First-principles data

We ran r2SCAN on HgZnSn2P4 (I-4) and found that its hole eff. mass (directional harmonic avg.) is 0.122 m_0.
We ran r2SCAN on NaBO2 (I-42d) (remark: doubtful) and found that its hole eff. mass (directional harmonic avg.) is 1.703 m_0.
We ran r2SCAN on NbLuO4 (Cmc21) and found that its hole eff. mass (directional harmonic avg.) is 1.889 m_0.
When ordered LiSrP0.5As0.5 (P-6m2) is calculated with r2SCAN, the hole eff. mass (directional harmonic avg.) is 0.338 m_0.
We ran r²SCAN+D3(BJ) on Bi2Sb2S2TeSe3 (Cm) (remark: doubtful: the gap is so narrow that the bands may be inverted) and found that its hole eff. mass (directional harmonic avg.) is 0.275 m_0.
When ScHg2AgSe3S (Cm) is calculated with r2SCAN (remark: doubtful), the hole eff. mass (directional harmonic avg.) is 0.682 m_0.
When AlBPSb (P3m1) is calculated with PBEsol, the hole eff. mass (directional harmonic avg.) is 0.276 m_0, the Voigt–Reuss–Hill shear modulus is 58.70 GPa, the Hill Young's modulus EH is 144.9 GPa, the single-crystal elastic constant C11 is 181.5 GPa and the single-crystal elastic constant C12 is 48.94 GPa.
We ran TPSS on Cs2TeF4Cl2 (I4/mmm) and found that its hole eff. mass (directional harmonic avg.) is 2.870 m_0.
We ran PBEsol on Fr5HBr4 (I4/m) (remark: doubtful) and found that its hole eff. mass (directional harmonic avg.) is 2.453 m_0.
We ran r2SCAN on Ba2B2S5 (P1) and found that its hole eff. mass (directional harmonic avg.) is 1.147 m_0 and its highest zone-center phonon frequency of the computed cell is 926.5 cm-1.
When SrHfSe3 (P-1) is calculated with r2SCAN (remark: doubtful), the hole eff. mass (directional harmonic avg.) is 0.511 m_0.
We ran r2SCAN on Al3PAsSb (P3m1) and found that its hole eff. mass (directional harmonic avg.) is 0.266 m_0.
When Al4ScCuO8 (R3m) is calculated with TM (remark: doubtful), the hole eff. mass (directional harmonic avg.) is 5.151 m_0.
We ran v2-sregTM on Ag2CaGeS4 (I222) and found that its hole eff. mass (directional harmonic avg.) is 0.417 m_0.
When ScYRb2S4 (P2/m) is calculated with r2SCAN, the hole eff. mass (directional harmonic avg.) is 0.564 m_0.
We ran r²SCAN+D3(BJ) on CGa4Cl6O (R3m) and found that its hole eff. mass (directional harmonic avg.) is 1.126 m_0.
We ran r2SCAN on BaSrAsBr (R3m) (remark: doubtful) and found that its hole eff. mass (directional harmonic avg.) is 1.625 m_0.
We ran r2SCAN on NaZnSb (P63/mmc) and found that its hole eff. mass (directional harmonic avg.) is 0.147 m_0.
We ran rVV10 on SnHf2S5Se (P3m1) and found that its hole eff. mass (directional harmonic avg.) is 0.320 m_0, its Voigt–Reuss–Hill shear modulus is 23.26 GPa, its Hill Young's modulus EH is 57.95 GPa, its single-crystal elastic constant C11 is 126.8 GPa and its single-crystal elastic constant C12 is 28.99 GPa.
We ran PBEsol on Mg2Hg4Se3S3 (P1) (remark: doubtful: it relaxed to a cell whose proportions differ from the given one's by over 8%) and found that its hole eff. mass (directional harmonic avg.) is 0.105 m_0, its Voigt–Reuss–Hill shear modulus is 15.19 GPa, its Hill Young's modulus EH is 41.64 GPa, its highest zone-center phonon frequency of the computed cell is 342.0 cm-1, its MgHg2S3–MgHg2Se3 mixing energy (Imm2 endmembers as reference) is -4.125 meV atom⁻¹ and its Poisson's ratio (Hill) is 0.371.
We ran r2SCAN on In2AlGaS4 (Cm) and found that its hole eff. mass (directional harmonic avg.) is 0.569 m_0, its highest zone-center phonon frequency of the computed cell is 465.8 cm-1 and its InAlS2–InGaS2 mixing energy (Ima2 endmembers as reference) is 1.939 meV atom⁻¹.
We ran r²SCAN+D3(BJ) on BiMg2SbO6 (R-3) (remark: doubtful) and found that its hole eff. mass (directional harmonic avg.) is 1.178 m_0.
When NaTlSe2S (Cm) is calculated with WC, the hole eff. mass (directional harmonic avg.) is 0.333 m_0.
When ZrTiSnS6 (P3m1) is calculated with r²SCAN+rVV10, the hole eff. mass (directional harmonic avg.) is 0.921 m_0.